Crystal & System & Method & Shortest O_ads–Co_surf bond distance [Å] & Largest change in C-O bond length on adsorption [Å] \\
\hline
ethanol adsorbed on clean Co(0001) & not dissociated, surface concentration 1.19E14 cm-2 & r2SCAN+rVV10 & 2.12 & 0.023 \\